Simulation summary

## dried amorphous SiO2 surface with strained, exposed Si and a free OH density of 1.4 nm⁻², Si atom (in C2H8NSi; bonded to 2 H and N, and to O of the surface) of reacted SiH3(NMe2) (split into C2H8NSi (on O) and H (on Si)), surface coverage 0.69 nm⁻²
PBEsol ΔSCF on r²SCAN+rVV10 geometries results
remark: its lab check passed, but had no case like this; one small patch, and a learned potential made the glass; the surface is metastable, as it has a lower form; other products may be lower
Si 2p3/2 core ionization energy (relative to the vacuum level of the surface with no adsorbate, calibrated using one experimental peak): 107.18 eV
Si 2p3/2 core-level shift with respect to the substrate line: -1.39 eV

## p(2×2) asymmetric-dimer reconstruction of clean Ge(100), C atom (bonded to H, C and N; C-C 1.36 Å, C-N 1.38 Å) of intact adsorbed pyrrole, surface coverage 0.78 nm⁻²
r²SCAN+rVV10 results
bond length d(C-H): 1.08 angstrom
vertical position with respect to the top non-H surface atom prior to adsorption: 2.2 angstrom

## an O vacancy near the interface of amorphous Al2O3 on SnO(001), 6.1 Å into the amorphous Al2O3 from interface 2, at a site bonded to 3 Al
HISS results
remark: one site in one model; one charge is only metastable; a lower structure may be missing; the same calculation in HSE06 missed its lab check
energy of the +2/+1 transition level relative to the valence-band edge of SnO: 1.41 eV

## ordered Hf0.5Zr0.5O2 (Pc), Si-La pair (Si_Hf–La_Zr), polar orthorhombic phase, Hf and Zr in alternate (001) planes, charge -1, atom: Si with 4 O at 1.65 to 1.70 Å, part of the defect
r²SCAN ΔSCF results
remark: such values missed their lab check; the frozen core may make Si's shifts 10 to 20% too large
Si 2p XPS chemical shift vs. Si on the Hf site (q = 0): -0.42 eV
initial-state term of ΔEB(Si 2p) (reference: Si on the Hf site, defect charge 0): -0.37 eV
final-state contribution to the Si 2p core-level shift relative to Si on the Hf site in charge state 0: -0.05 eV

## amorphous InGaZnO_x (In/Ga/Zn molar ratio 10/1/1), O atom (bonded to 4 In; 3.97 Å from the defect) at interstitial H (charge +1; as a hydroxyl; nearest metals In at 2.8 Å, In at 2.9 Å, In at 2.9 Å, In at 3.0 Å and In at 3.0 Å)
HSE06 on r²SCAN geometries results
remark: such values missed their lab check; a learned potential made the glass; includes a lasting rearrangement of the glass; the sign means little, as η is near 1
C_Q(¹⁷O): 1.98 MHz

## GaAs (gallium arsenide), Be-As pair (Be_Ga–As_Ga), charge 0, spin 1/2, about Cs symmetry, nucleus: As with 3 Ga at 2.46 to 2.47 Å and 1 As at 2.58 Å, with the most spin
r²SCAN on HSE06 geometries results
remark: the isotropic part lacks core polarization; in a test radical the isotropic part was over 25% off the all-electron value
⁷⁵As isotropic hfcc: 247 MHz
⁷⁵As anisotropic hyperfine constant b (A∥ = a + 2b): 67.6 MHz

## reaction C6H6* → cyclo[CCHCHCHCHCH]* + H* on Si-terminated Mo3Si(110) precovered with 17.7 Si per nm², cell cross-section 1.35 nm^2
RPBE//rev-vdW-DF2 results
remark: the search may have missed a lower arrangement of the layer
Ea,app (from the gas-phase reactant): 1.22 eV
coverage-induced shift of the transition-state energy from its clean-surface value, both relative to the gas phase: -0.08 eV

## amorphous Ga-Zn oxide (Ga:Zn = 5:1), O atom (bonded to 2 Ga and 1 Zn; 3.37 Å from the defect) at an O vacancy (charge +2; the missing O was bonded to 3 Ga; nearest metals Ga at 2.0 Å, Ga at 2.2 Å, Ga at 2.2 Å, Ga at 3.1 Å and Ga at 3.6 Å)
r²SCAN results
remark: not checked against measurements; a learned potential made the glass; without the cell's charged background, about 0.2 eV higher per unit of positive charge; with the core hole its sign may differ
O 1s BE shift (initial state only) vs. mean O BE of the defect-free film: 0.26 eV
initial-state ΔBE(O 1s) vs. the same atom without the defect: 0.32 eV

## reaction Hf(CH3)(Cp)* → Hf(Cp)* + CH3* on Hf/N-terminated HfN(100)
harmonic transition-state theory on r²SCAN+rVV10//rev-vdW-DF2 results
remark: the same calculation in rev-vdW-DF2 missed its lab check on barriers
log10 of the forward rate constant in s⁻¹ at 200 °C: -0.3
log10 of the forward rate constant in s⁻¹ at 300 °C: 2.0
log10 of the forward rate constant in s⁻¹ at 400 °C: 3.6
log10 of the reverse reaction rate per site in s⁻¹ at unit coverages and 300 °C: 7.2

## hydrogen loss from adsorbed CH3CH (CH3CH* → CH3C* + H*) on the Si/Ti-terminated C54-TiSi2(131) slab with bulk axes a < b < c
RPBE//rev-vdW-DF2 results
remark: not checked against measurements
reaction energy with each species adsorbed separately: 0.34 eV

## the aqueous reaction HCl + Hf(OH)3(OHfF3) → HfF3Cl + Hf(OH)4, undissociated molecules at 1 mol/L in pure water, no explicit solvent
LC-ωPBE-D3(BJ)/SMD//B3LYP-D4 results
remark: checked against only a few measurements
ΔrG(25 °C): -1.1 kJ/mol

## amorphous In-Ga oxide (In:Ga = 1:5), In atom (with a share of the trapped electrons; neighbours O at 2.14, 2.17, 2.21 and 2.22 Å; nearest metal Ga at 2.75 Å; 3.59 Å from the defect) at an O vacancy holding one H (charge -1; as H on metal; the missing O was bonded to 1 In and 2 Ga; nearest metals In at 1.9 Å, Ga at 2.0 Å, Ga at 2.8 Å, Ga at 3.5 Å and Ga at 3.6 Å)
HSE06 ΔSCF on r²SCAN geometries results
remark: not checked against measurements; a learned potential made the glass; it may ionize in a larger cell; metals trap two of the electrons, and in HSE06 such forms are almost never as stable as charge +1; without the cell's charged background, about 0.2 eV higher per unit of positive charge
In 3d core-level shift (CLS) from the mean In binding energy in the pristine film: -1.13 eV

## CH3OH(ads) → CH3O(ads) + H(ads) on MeCp-covered Rh(211) (1.7 MeCp/nm²), cell cross-section 1.78 nm^2
r²SCAN+rVV10//rev-vdW-DF2 results
remark: the same calculation in rev-vdW-DF2 missed its lab check on clean surfaces' barriers; the layer has a lower arrangement that the search missed; the slab's lower magnetic state isn't used
forward activation barrier from the adsorbed reactant: 0.59 eV
activation energy of the reverse reaction from the separately adsorbed products: 1.17 eV

## initially bare amorphous InGaZnO4, then modified (added HF: 6.0 per nm²), recoil ejection of F from the surface, kick along the outward normal to the F atom, which has 1 F-Zn and 1 F-In bonds to the surface and lies 0.38 Å below the highest atom, 1.16 nm² cell at 0 K
r²SCAN molecular dynamics results
remark: not checked against measurements; the fragment may still share charge with the slab where its flight was stopped; a learned potential made the glass
residual outward Ek of escaped F (est., E_recoil = 6.129 eV): 0.11 eV

## MgO (Fm-3m), S on O's site next to a vacancy of O, in the lowest form on its migration path
GGA-PBEsol results
remark: a rival form or path lies close; not checked against measurements
minimum principal component of the elastic dipole tensor for q = 0 (positive = expansive): 17.7 eV
intermediate eigenvalue of the elastic dipole tensor in charge state 0 (positive for lattice expansion): 18.7 eV
elastic dipole tensor, max. principal value (q = 0, > 0 for expansion): 19.3 eV

## MgZnO2:Nb (space group Pmc2₁) with Nb substituting 6.25% of Zn, [Nb_Zn] = 1.3×10²¹ cm⁻³, ordered-alloy model without spin-orbit coupling, periodic arrangement of neutral dopant atoms, undoped bulk r2SCAN cell dimensions
TASK on r²SCAN geometries results
remark: not checked against measurements
calculated mean energy of the majority-spin Nb d level in the gap above the valence band edge: 3.27 eV
calculated bottom of the majority-spin Nb d level in the gap, above the valence band edge: 3.27 eV
calculated upper edge of the majority-spin Nb d in-gap level relative to the VBM: 3.28 eV
occupation of the in-gap Nb d level in the majority-spin channel: 100 %
localisation on the Nb atom of the majority-spin in-gap Nb d band: 81 %

## the gas-phase reaction LaCp2(NCO) → LaCp2 + NCO
a collision-limit estimate on ωB97M-V//PBE0-D3(BJ) results
remark: not checked against measurements
maximum possible log10 k∞ at 200 °C, k∞ in s⁻¹: -39.0
maximum possible log10 k∞ at 300 °C, k∞ in s⁻¹: -28.9
maximum possible log10 k∞ at 400 °C, k∞ in s⁻¹: -21.9

## AlN (aluminum nitride), Cd substitutional on Al (Cd_Al), charge 0, spin 1/2, about C3v symmetry, nucleus: N with 4 Al at 1.91 to 1.92 Å, 5.22 Å from the atom with the most spin
DD-PBE0 on HSE06 geometries results
¹⁴N isotropic hyperfine coupling constant: 2.29 MHz
nitrogen-14 anisotropic hyperfine parameter (A∥ − a)/2: 0.71 MHz
quadrupolar coupling constant CQ for nitrogen-14: 0.17 MHz
N↑ − N↓ in the atom's Voronoi cell: 0.013 electrons

## Si (Fd-3m), Cr on Si's site at the 90° Shockley partial, Burgers vector 1/6⟨112⟩, line along ⟨110⟩, glide plane (111), core structure: glide set, with the single-period reconstruction, one defect per 15.4 Å of line
HSE06 on r²SCAN geometries results
remark: not checked against measurements
equilibrium charge state q at the dislocation core for EF = E_VBM + Eg/2: -1 e
lowest-formation-energy charge state in the bulk crystal, EF at midgap: 0.00 e
(0/-1) transition level above the bulk valence band maximum for the defect at the dislocation core: 0.43 eV
Fermi level above the bulk VBM at which the defect in the bulk changes between charge states 0 and -1: 0.88 eV

## A-type La2O3, Sn substitutional on La (Sn_La), total spin moment of 0 μB in the +1 charge state and 1 μB in the 0 charge state, with a metastable structure in the 0 charge state
r²SCAN results
remark: one charge is never the lowest (negative U); one vibration describes it poorly; such values missed their lab check
Huang–Rhys S of the final charge state +1 after a vertical transition at the geometry of charge state 0: 58
ħΩ (charge +1, +1/0 configuration coordinate): 31 meV
ħΩ (charge 0, +1/0 configuration coordinate): 23 meV

## gaseous YCl2(NHMe), name: dichloro(methylamido)yttrium
G0W0@ωB97X-D3(BJ)//ωB97X-D3(BJ) results
remark: not checked against measurements
ionisation energy of occupied level 7, counted from the highest, degenerate levels grouped: 12.4 eV
ionisation energy of occupied level 8, counted from the highest, degenerate levels grouped: 14.3 eV
ionisation energy of occupied level 9, counted from the highest, degenerate levels grouped: 15.1 eV
ionisation energy of occupied level 10, counted from the highest, degenerate levels grouped: 16.1 eV
ionisation energy of occupied level 11, counted from the highest, degenerate levels grouped: 21.6 eV
ionisation energy of occupied level 12, counted from the highest, degenerate levels grouped: 23.6 eV

## monoclinic HfO2 (P21/c), Li-Y pair (Li_i–Y_Hf), charge +1, spin 1/2, about C1 symmetry, nucleus: Hf with 7 O at 2.04 to 2.20 Å, 2.1 Å from the atom with the most spin
PBEsol on HSE06 geometries results
remark: a lower, rearranged state exists
N↑ − N↓ in the atom's Voronoi cell: -0.011 electrons

## the reaction AlH2Cl* → AlHCl* + H* on Al-terminated D023-ZrAl3(110)
RPBE//rev-vdW-DF2 results
forward activation barrier from the adsorbed reactant: 0.34 eV
Ea,app (from the gas-phase reactant): -1.35 eV

## C on O's site near the interface of amorphous Al2O3 on amorphous InGaZnO4, 0.1 Å into the amorphous InGaZnO4 from interface 2
HSE results
remark: one site in one model; a metastable level; the glass itself may hold the carrier; this method missed its lab check
(+1/0) charge transition level above the VBM of amorphous InGaZnO4: 2.11 eV